Calculated properties

[r²SCAN+rVV10] amorphous HfO2 with 6.7 OH per nm², reaction O-H* + Hf(NMe2)4 → O-Hf(NMe2)3* + HNMe2 (Hf(NMe2)4 = tetrakis(dimethylamido)hafnium) at a full inhibitor layer of HCOOH (bound by HCOOH + OH* → CHO2* + H2O; 6.7 per nm²), less one molecule per cell,, 1.19 nm² cell (remark: not checked against measurements; one patch of a glass that a learned potential made; other bonds change too; the inhibitors move aside, over an unknown barrier): reaction energy before product desorption, relative to the separated reactants = -1.52 eV, reaction energy including product desorption, relative to the separated reactants = -1.02 eV
[optB88-vdW//r²SCAN+rVV10] bare molybdenum(110), reaction C8H17S* → C8H16 + SH* at a full inhibitor layer of 1-octanethiol (bound by OctSH → C8H17S* + ½ H2; 5.9 per nm²), supercell area of 1.54 nm² (remark: r2SCAN+rVV10 missed its lab check on layers' densities and losses): ΔE_rxn (adsorbed products) = 1.49 eV, reaction energy to the separated products = 2.59 eV, byproduct desorption energy, E_des = 1.09 eV